Computed values

ωB97M(2)//PBE0-D3(BJ) predicts that the gas-phase reaction Zn(CF3)Cl → Zn(CF3) + Cl has a BDE_298 of 440.6 kJ/mol.
PBE0-D3(BJ) predicts that the gas-phase reaction Fe(nacnac)3 → Fe(nacnac)2 + nacnac (nacnac: N,N'-dimethyl-2,4-pentanediiminato) (remark: not checked against measurements; the functionals disagree widely; a ground state's spin is unsure) has a BDE_298 of 111.4 kJ/mol and a ΔS_rxn at 298 K and 1 bar of 312 J/(mol K).
PBE0-D3(BJ) gives the gas-phase reaction MoF4(OH) → MoF3(OH) + F a BDE_298 of 412.8 kJ/mol and a ΔS_rxn at 298 K and 1 bar of 155 J/(mol K).
r²SCAN-D4//PBE0-D3(BJ) gives the gas-phase reaction SiH3(NEt2) → SiH2(NEt2) + H a BDE_298 of 350.5 kJ/mol.
ωB97M(2)//PBE0-D3(BJ) predicts that the gas-phase reaction CF2 → CF + F has a BDE_298 of 516.3 kJ/mol.
CCSD(T)//PBE0-D3(BJ) gives the gas-phase reaction GaH3(PH3) → GaH3 + PH3 a BDE_298 of 47.7 kJ/mol.
r²SCAN-D4//PBE0-D3(BJ) predicts that the gas-phase reaction Zr(tBu)4 → Zr(tBu)3 + tBu (remark: not checked against measurements) has a BDE_298 of 222.3 kJ/mol.
CCSD(T)//PBE0-D3(BJ) gives the gas-phase reaction TiMe → Ti + Me (remark: a ground state's spin is unsure; a large T1 diagnostic) a BDE_298 of 195.2 kJ/mol.
PBE0-D3(BJ) gives the gas-phase reaction ZrCp2Cl2 → ZrCpCl2 + Cp (remark: not checked against measurements) a BDE_298 of 361.1 kJ/mol and a ΔS_rxn at 298 K and 1 bar of 223 J/(mol K).
CCSD(T)//PBE0-D3(BJ) predicts that the gas-phase reaction BBr3 → BBr2 + Br (remark: not checked against measurements) has a BDE_298 of 409.3 kJ/mol.
r²SCAN-D4//PBE0-D3(BJ) gives the gas-phase reaction TiCl3(OCH2CF3) → TiCl3 + OCH2CF3 (remark: not checked against measurements) a BDE_298 of 396.9 kJ/mol.
ωB97M-V//PBE0-D3(BJ) predicts that the gas-phase reaction OsO → Os + O (remark: not checked against measurements; unsure, as CCSD(T) disagrees; spin-orbit coupling is treated only roughly; a ground state's spin is unsure) has a BDE_298 of 465.5 kJ/mol, a ΔG_rxn at 298 K and 1 bar of 432 kJ/mol, a ΔG_rxn at 500 K and 1 bar of 409 kJ/mol and a ΔG_rxn at 700 K and 1 bar of 386 kJ/mol.